Simulation summary

Calculations on K3TlBr4 (I4/mmm) with r2SCAN+rVV10 yield an average net Bader charge per K atom of 0.84 e, an average net Bader charge per Tl atom of 0.65 e and an average net Bader charge per Br atom of -0.79 e. With DFT-r2SCAN, we obtain for Y5In2Si2 (Cmce) an Y 4d orbital occupancy per atom of 2.0, a normalized first moment of the occupied Y 4d projected density of states about E$_F$ of -1.80 eV, an In 5s orbital occupancy per atom of 1.2, a normalized first moment of the occupied In 5s projected density of states about E$_F$ of -5.54 eV, an In 5p orbital occupancy per atom of 2.3 and a normalized first moment of the occupied In 5p projected density of states about E$_F$ of -1.52 eV.